Calculated properties

Compound, Space group, System, Method, Calculated E_g^dir [eV]
In3Ga3WO12, R3, -, DFT (PBE), 2.137
Cs2SiBrI5, "I4mm, tetragonal", -, DFT (PBE), 0.249
antifluorite lithium telluride, -, under an applied pressure of 0.5 GPa, PW91, 3.230
Ga4Te2SeS, "P3m1, trigonal", -, HSE06@PBE, 0.900